α-cristobalite SiO2(101) with a single-silanol density of 4.9 nm⁻², band of the bend of OH bonded to Si (mixed with the Si-O stretch of OH bonded to Si; the higher in wavenumber of 2 such; 2 modes per cell) at the reacting site after the step Hf-O-H* + HfCl4 → Hf-O-HfCl3* + HCl (earlier: HfCl4 binds at O-H and loses Cl as HCl, then H2O replaces the grafted group's Cl with OH, releasing HCl (three times)), cell area 1.6 nm² | r2SCAN+rVV10 (remark: not checked against measurements; the product may have lower forms) | IR intensity per cell with the field normal to the surface: 220 km/mol
(0001) surface of β-Si3N4 bearing 6.0 NH2 and 6.0 NH per square nanometer, band of the N-H stretch of hydrogen-bonded NH2 bonded to Hf and Si (the lower in wavenumber of 2 such; one mode per cell) at the reacting site after the step N-HfCl(NH2)2* + NH3 → N-Hf(NH2)3* + HCl (earlier: HfCl4 binds at N-H and loses Cl as HCl, then NH3 replaces the grafted group's Cl with NH2, releasing HCl (twice)), cell area 1.5 nm² | GGA-PBEsol (remark: not checked against measurements; the product may have lower forms) | IR intensity per cell with the field normal to the surface: 17 km/mol
Si(100)-(2×1), with one NH2 and one H on each dimer, and every NH2 on the same side of the row, band of the Si-H stretch of SiH bonded to three Si (one mode per cell) at the reacting site before the step N-H* + Hf(NEtMe)4 → N-Hf(NEtMe)3* + HNEtMe, 1.2 nm² cell | GGA-PBEsol (remark: not checked against measurements; rough, from few k-points) | integrated IR absorption intensity per cell, summed over both in-plane polarisations: 38 km/mol
hydroxylated monoclinic HfO2(-111), with 2.3 terminal OH and 2.3 bridging OH per nm², band of the O-H stretch of hydrogen-bonded OH bonded to two Hf (2 modes per cell) at the reacting site before the step O-H* + MoOCl4 → O-MoOCl3* + HCl, 1.3 nm² cell | r2SCAN+rVV10 (remark: not checked against measurements; other bonds also changed, which the equation doesn't show) | IR intensity per cell with the field normal to the surface: 75 km/mol